DFT results

[HSE06 hybrid DFT] Ga4Al6P5Sb5 (P1), neutral P vacancy (site 1 of 5), 40-atom cell, from the pure elements (remark: doubtful: it includes the strain energy of another functional's geometry): formation energy = 4.0 eV
[DFT (PBEsol)] HfTiZnGa (I-4m2), neutral Ti-on-Ga antisite, 32-atom cell, from the pure elements: formation energy = 1.5 eV
[HSE06 hybrid DFT] CoMoP2 (P63/mmc), neutral Co vacancy, 32-atom cell, from the pure elements (remark: doubtful: it includes the strain energy of another functional's geometry): formation energy = 0.7 eV
[DFT (PBEsol)] La2Y2Sc2O9 (Cm), neutral Y-on-La antisite (site 1 of 2), 30-atom cell, from the pure elements: formation energy = -0.4 eV
[HSE06 hybrid DFT] ScPt2Zn (I4/mmm), neutral Pt-on-Sc antisite, 32-atom cell, from the pure elements (remark: doubtful: it includes the strain energy of another functional's geometry): formation energy = 2.0 eV
[LAK] AlBN₂ (P3m1), neutral N-site vacancy (next to 1 B), 36-atom cell, chemical potentials of the pure elements (remark: doubtful: it includes the strain energy of another functional's geometry): formation energy = 5.1 eV
[r2SCAN meta-GGA] Ag2Al3 (R-3m), neutral Ag vacancy, 35-atom cell, Al-rich: formation energy = 0.6 eV
[SevenNet-0 (machine-learned potential)] TaMo₃Si₂Ge₆ (Pm), neutral Ta antisite on the Mo site (next to 5 Ge and 4 Si), 24-atom cell, chemical potentials of the pure elements: formation energy = 0.2 eV
[HSE06 hybrid DFT] Ca₄GeSe₅ (I4), neutral Ge antisite on the Ca site, 30-atom cell, chemical potentials of the pure elements (remark: doubtful: it includes the strain energy of another functional's geometry): formation energy = 4.3 eV
[optB86b-vdW] In₆PAs₂Sb₃ (Cm), neutral In-site vacancy (site 4 of 6), 24-atom cell, chemical potentials of the pure elements (remark: doubtful: it includes the strain energy of another functional's geometry): formation energy = 2.6 eV
[r2SCAN meta-GGA] LaTa₃O₉ (Pnma), neutral La self-interstitial, 52-atom cell, chemical potentials of the pure elements: formation energy = 0.2 eV
[DFT (PBEsol)] Mg₃Al₂GeO₈ (Cm), neutral O-site vacancy (site 3 of 8), 28-atom cell, chemical potentials of the pure elements: formation energy = 3.6 eV
[BEEF-vdW] FrMnO₆At (P312), neutral Mn self-interstitial, 27-atom cell, chemical potentials of the pure elements (remark: not the ground state; doubtful: it includes the strain energy of another functional's geometry): formation energy = 1.1 eV
[HSE06 hybrid DFT] CaPd2Sn (P63/mmc), neutral Ca interstitial, 32-atom cell, from the pure elements (remark: doubtful: it includes the strain energy of another functional's geometry): formation energy = 0.5 eV
[DFT (PBEsol)] In2Al3PAs4 (R3m), neutral As vacancy (next to 4 In), 40-atom cell, from the pure elements (remark: doubtful): formation energy = 2.0 eV
[SevenNet-l3i5 (machine-learned potential)] HfZrCS (P-3m1), neutral S vacancy, 32-atom cell, from the pure elements: formation energy = 3.5 eV